Calculated properties

1. O vacancy in the interfacial region between Al2O3 and the As-terminated GaAs(001) substrate, a-Al2O3 region, 1.8 Å from interface 1 (top face of As-terminated GaAs(001) facing Al2O3): HISS (remark: one site in one model; shallow levels aren't counted) charge state with the lowest formation energy at every Fermi level in the GaAs gap 0.00 e